DFT results

Formula & Symmetry & System & Theory & Remark & Surface energy [J m-2] \\
\hline
tetragonal Sr4Mg5La (110) & P4/mmm & 11.5 Å thin film & PET-OMat-S (machine-learned potential) & - & 0.45 \\
monoclinic Co2Ge3 (010) & C2/c & 4.9 Å thin film & DFT (PBEsol) & - & 1.14 \\
rhombohedral UPt (11-20) & R-3m & 4.3 Å thin film & DFT (PBEsol) & - & 1.96 \\
orthorhombic Ta5Au (100) & Cmmm & 3.4 Å thin film & r²SCAN+SOC & doubtful: it includes the strain energy of another functional's geometry & 2.71 \\
Ca4YSe5 & I4/mmm & (100) surface, 8.2 Å film & HISS & doubtful: it includes the strain energy of another functional's geometry & 0.90 \\
La2Sb & P4/nmm & (101) surface, 12.3 Å film & r2SCAN meta-GGA & - & 0.97 \\
tetragonal Ti2NbAl5 (100) & I4/mmm & 7.8 Å thin film & HSE06 hybrid DFT & doubtful: it includes the strain energy of another functional's geometry & 1.82 \\
orthorhombic LaAuZn2Si (010) & Imm2 & 12.7 Å thin film & r2SCAN meta-GGA & - & 1.19 \\
CoGe2 & C2/m & (100) surface, 3.6 Å film & DFT-LDA & doubtful: it includes the strain energy of another functional's geometry & 1.30 \\
tetragonal Ti3Sn (100) & I4/mmm & 4.0 Å thin film & optPBE-vdW & doubtful: it includes the strain energy of another functional's geometry & 1.62 \\
Cs3TaO4 & I-42m & (100) surface, 6.1 Å film & MACE-MPA-0 (machine-learned potential) & - & 0.27 \\
tetragonal MoNi2 (001) & I4/mmm & 10.7 Å thin film & MACE-MPA-0 (machine-learned potential) & - & 2.38 \\